Simulation summary

crystal, functional, remark, adsorption energy relative to the free atom (negative = bound) [eV]
a single Cu adatom on Ru(0001) with Ir in a quarter of its top layer, r2SCAN+rVV10, this method missed its lab check on metal adatoms; the program warned about an electronic state; the added element's arrangement is assumed, -3.638
isolated Ru adatom on Cu(111) with 25% W in the top layer, r2SCAN+rVV10, "this method missed its lab check on metal adatoms; the adatom is metastable, as it's lower once it enters or rearranges the surface; the added element's arrangement is assumed", -5.293
a single Ni adatom on Ta(110), PBEsol, the same calculation in r2SCAN+rVV10 missed its lab check on metal adatoms, -5.596
"isolated Co_ad on Mo(110) (biaxial tension, ε = 3%)", RPBE, the same calculation in r2SCAN+rVV10 missed its lab check on metal adatoms; functionals disagree on its spin, -3.970